H_i defect in amorphous In-Ga-Zn oxide, cation ratio In:Ga:Zn = 4:1:1, 174-atom sample no. 3, Fermi level at the conduction band minimum, against ½H2 / HISS (remark: a learned potential made the glass; not checked against measurements) / min. E_f over sites (charge state +1): -0.64 eV / formation energy of the charge -1 defect at its most stable site, with only hydrides counted in the -1 state: 0.26 eV / formation energy of the charge -1 defect at its most stable site as an OH group with two electrons trapped alongside: -0.28 eV
O-vacancy defect in an a-In-Zn-O film composition of In:Zn = 1:5 (atomic), mean over samples, Fermi level at the conduction band minimum, against ½O2 / DD-PBE0 (remark: a learned potential made the glass; not checked against measurements) / min. E_f over sites (charge state +2): 2.45 eV / min. E_f over sites (charge state 0): 2.49 eV
oxygen vacancy in 1:1:2 amorphous In-Ga-Zn oxide (In:Ga:Zn cation ratio), 162-atom sample no. 4, Fermi level at the conduction band minimum, against ½O2 / HISS (remark: a learned potential made the glass; not checked against measurements) / min. E_f over sites (charge state +2): 3.56 eV / min. E_f over sites (charge state 0): 2.72 eV
H_i in low-density a-InGaZnO4 (ρ = 5.53 g/cm³), 168-atom sample no. 4, Fermi level at the conduction band minimum, against ½H2 / r²SCAN (remark: a learned potential made the glass; not checked against measurements) / formation energy of the charge -1 defect at its most stable site, with only hydrides counted in the -1 state: 0.57 eV
H at an interstitial site in amorphous In-Zn oxide (In:Zn = 1:3 at. ratio), mean over samples, Fermi level at the conduction band minimum, against ½H2 / HSE06 (relaxed in HSE06) (remark: a learned potential made the glass; not checked against measurements) / min. E_f over sites (charge state +1): -1.33 eV / formation energy of the charge -1 defect at its most stable site, with only hydrides counted in the -1 state: 1.01 eV
H_i defect in amorphous In-Ga-Zn oxide, cation ratio In:Ga:Zn = 1:1:4, 156-atom sample no. 1, Fermi level at the conduction band minimum, against ½H2 / HSE06 (relaxed in HSE06) (remark: a learned potential made the glass; not checked against measurements) / min. E_f over sites (charge state +1): -0.88 eV / formation energy of the charge -1 defect at its most stable site, with only hydrides counted in the -1 state: 0.83 eV / formation energy of the charge -1 defect at its most stable site as an OH group with two electrons trapped alongside: -0.01 eV
O-vacancy defect in an a-In-Ga-O film composition of In:Ga = 1:5 (atomic), 180-atom sample no. 4, Fermi level at the conduction band minimum, against ½O2 / HSE (remark: a learned potential made the glass; not checked against measurements; corrected for the glass's own relaxation) / min. E_f over sites (charge state +2): 2.99 eV
O-vacancy defect in an a-Ga-Zn-O film composition of Ga:Zn = 5:1 (atomic), 174-atom sample no. 7, Fermi level at the conduction band minimum, against ½O2 / HSE (remark: a learned potential made the glass; not checked against measurements) / min. E_f over sites (charge state +2): 3.72 eV / min. E_f over sites (charge state 0): 2.96 eV
H at an interstitial site in amorphous In-Ga oxide (In:Ga = 3:1 at. ratio), 180-atom sample no. 1, Fermi level at the conduction band minimum, against ½H2 / DD-PBE0 (remark: a learned potential made the glass; not checked against measurements) / min. E_f over sites (charge state +1): -1.04 eV / formation energy of the charge -1 defect at its most stable site, with only hydrides counted in the -1 state: 0.45 eV
O-vacancy defect in an a-In-Zn-O film composition of In:Zn = 5:1 (atomic), 174-atom sample no. 1, Fermi level at the conduction band minimum, against ½O2 / HSE06 (relaxed in HSE06) (remark: a learned potential made the glass; not checked against measurements) / min. E_f over sites (charge state +2): 1.22 eV / min. E_f over sites (charge state 0): 1.98 eV
interstitial hydrogen in amorphous In2O3, 180-atom sample no. 3, Fermi level at the conduction band minimum, against ½H2 / HSE06 (relaxed in HSE06) (remark: a learned potential made the glass; not checked against measurements) / min. E_f over sites (charge state +1): -1.71 eV / formation energy of the charge -1 defect at its most stable site, with only hydrides counted in the -1 state: 1.28 eV
O-vacancy defect in an a-Ga-Zn-O film composition of Ga:Zn = 1:5 (atomic), 150-atom sample no. 7, Fermi level at the conduction band minimum, against ½O2 / HISS (remark: a learned potential made the glass; not checked against measurements; corrected for the glass's own relaxation) / min. E_f over sites (charge state +2): 3.24 eV
interstitial H in amorphous In-Ga-Zn oxide (In:Ga:Zn = 1:3:6), 154-atom sample no. 8, Fermi level at the conduction band minimum, against ½H2 / HSE (remark: a learned potential made the glass; not checked against measurements) / min. E_f over sites (charge state +1): -0.85 eV / formation energy of the charge -1 defect at its most stable site, with only hydrides counted in the -1 state: 0.45 eV
H_i defect in amorphous In-Ga-Zn oxide, cation ratio In:Ga:Zn = 1:3:2, mean over samples, Fermi level at the conduction band minimum, against ½H2 / DD-PBE0 (remark: a learned potential made the glass; not checked against measurements) / min. E_f over sites (charge state +1): -0.25 eV / formation energy of the charge -1 defect at its most stable site, with only hydrides counted in the -1 state: -0.01 eV
interstitial H in amorphous In-Ga-Zn oxide (In:Ga:Zn = 1:2:1), 171-atom sample no. 6, Fermi level at the conduction band minimum, against ½H2 / HISS (remark: a learned potential made the glass; not checked against measurements; includes a lasting rearrangement of the glass) / formation energy of the charge -1 defect at its most stable site as an OH group with two electrons trapped alongside: -0.12 eV
an O vacancy in amorphous In-Ga oxide (In:Ga = 1:1), 180-atom sample no. 2, Fermi level at the conduction band minimum, against ½O2 / HSE06 (relaxed in HSE06) (remark: a learned potential made the glass; not checked against measurements; corrected for the glass's own relaxation) / min. E_f over sites (charge state +2): 2.45 eV
oxygen vacancy in 3:2:1 amorphous In-Ga-Zn oxide (In:Ga:Zn cation ratio), 174-atom sample no. 7, Fermi level at the conduction band minimum, against ½O2 / HSE (remark: a learned potential made the glass; not checked against measurements) / min. E_f over sites (charge state +2): 2.23 eV / min. E_f over sites (charge state 0): 2.46 eV
oxygen vacancy in 3:1:1 amorphous In-Ga-Zn oxide (In:Ga:Zn cation ratio), 168-atom sample no. 6, Fermi level at the conduction band minimum, against ½O2 / HSE (remark: a learned potential made the glass; not checked against measurements) / min. E_f over sites (charge state +2): 1.56 eV / min. E_f over sites (charge state 0): 2.29 eV
H_i defect in amorphous In-Ga-Zn oxide, cation ratio In:Ga:Zn = 2:1:1, 171-atom sample no. 5, Fermi level at the conduction band minimum, against ½H2 / HISS (remark: a learned potential made the glass; not checked against measurements; includes a lasting rearrangement of the glass) / formation energy of the charge -1 defect at its most stable site as an OH group with two electrons trapped alongside: -0.17 eV
an O vacancy in amorphous Ga2O3, 180-atom sample no. 7, Fermi level at the conduction band minimum, against ½O2 / HSE (remark: a learned potential made the glass; not checked against measurements) / min. E_f over sites (charge state +2): 3.26 eV
O-vacancy defect in an a-Ga-Zn-O film composition of Ga:Zn = 1:2 (atomic), 156-atom sample no. 5, Fermi level at the conduction band minimum, against ½O2 / HSE06 (relaxed in HSE06) (remark: a learned potential made the glass; not checked against measurements) / min. E_f over sites (charge state +2): 3.28 eV / min. E_f over sites (charge state 0): 2.91 eV
interstitial H in amorphous In-Ga oxide (In:Ga = 2:1), 180-atom sample no. 3, Fermi level at the conduction band minimum, against ½H2 / r²SCAN (remark: a learned potential made the glass; not checked against measurements; the trap may ionise in a larger cell; includes a lasting rearrangement of the glass) / formation energy of the charge -1 defect at its most stable site as an OH group with two electrons trapped alongside: 0.38 eV
interstitial H in amorphous In-Ga-Zn oxide (In:Ga:Zn = 5:1:3), 168-atom sample no. 2, Fermi level at the conduction band minimum, against ½H2 / HSE (remark: a learned potential made the glass; not checked against measurements) / min. E_f over sites (charge state +1): -1.66 eV / formation energy of the charge -1 defect at its most stable site, with only hydrides counted in the -1 state: 0.37 eV
oxygen vacancy in 10:1:1 amorphous In-Ga-Zn oxide (In:Ga:Zn cation ratio), 177-atom sample no. 3, Fermi level at the conduction band minimum, against ½O2 / HSE06 (relaxed in HSE06) (remark: a learned potential made the glass; not checked against measurements; corrected for the glass's own relaxation) / min. E_f over sites (charge state +2): 0.90 eV
H_i defect in amorphous In-Sn-Zn oxide, cation ratio In:Sn:Zn = 3:1:2, 145-atom sample no. 1, Fermi level at the conduction band minimum, against ½H2 / HSE06 (relaxed in HSE06) (remark: a learned potential made the glass; not checked against measurements; includes a lasting rearrangement of the glass) / formation energy of the charge -1 defect at its most stable site as an OH group with two electrons trapped alongside: -0.07 eV
H at an interstitial site in amorphous In-Ga oxide (In:Ga = 1:2 at. ratio), 180-atom sample no. 6, Fermi level at the conduction band minimum, against ½H2 / HISS (remark: a learned potential made the glass; not checked against measurements) / min. E_f over sites (charge state +1): -0.41 eV / formation energy of the charge -1 defect at its most stable site, with only hydrides counted in the -1 state: 0.05 eV / formation energy of the charge -1 defect at its most stable site as an OH group with two electrons trapped alongside: -0.24 eV
H_i defect in amorphous In-Ga-Zn oxide, cation ratio In:Ga:Zn = 5:1:6, 162-atom sample no. 1, Fermi level at the conduction band minimum, against ½H2 / DD-PBE0 (remark: a learned potential made the glass; not checked against measurements) / min. E_f over sites (charge state +1): -0.94 eV / formation energy of the charge -1 defect at its most stable site, with only hydrides counted in the -1 state: 0.72 eV
O-vacancy defect in an a-Ga-Zn-O film composition of Ga:Zn = 1:1 (atomic), 162-atom sample no. 3, Fermi level at the conduction band minimum, against ½O2 / DD-PBE0 (remark: a learned potential made the glass; not checked against measurements) / min. E_f over sites (charge state +2): 4.27 eV / min. E_f over sites (charge state 0): 2.88 eV
H_i defect in amorphous In-Ga-Zn oxide, cation ratio In:Ga:Zn = 2:1:3, 162-atom sample no. 2, Fermi level at the conduction band minimum, against ½H2 / HISS (remark: a learned potential made the glass; not checked against measurements; includes a lasting rearrangement of the glass) / formation energy of the charge -1 defect at its most stable site as an OH group with two electrons trapped alongside: -0.05 eV
O-vacancy defect in an a-In-Zn-O film composition of In:Zn = 1:1 (atomic), mean over samples, Fermi level at the conduction band minimum, against ½O2 / DD-PBE0 (remark: a learned potential made the glass; not checked against measurements) / min. E_f over sites (charge state +2): 2.11 eV / min. E_f over sites (charge state 0): 2.26 eV
H at an interstitial site in amorphous In-Sn oxide (In:Sn = 9:1 at. ratio), 153-atom sample no. 5, Fermi level at the conduction band minimum, against ½H2 / HSE06 (relaxed in HSE06) (remark: a learned potential made the glass; not checked against measurements) / min. E_f over sites (charge state +1): -1.40 eV / formation energy of the charge -1 defect at its most stable site, with only hydrides counted in the -1 state: 1.57 eV / formation energy of the charge -1 defect at its most stable site as an OH group with two electrons trapped alongside: 0.95 eV
O-vacancy defect in an a-In-Zn-O film composition of In:Zn = 2:1 (atomic), mean over samples, Fermi level at the conduction band minimum, against ½O2 / HISS (remark: a learned potential made the glass; not checked against measurements) / min. E_f over sites (charge state +2): 2.12 eV / min. E_f over sites (charge state 0): 2.70 eV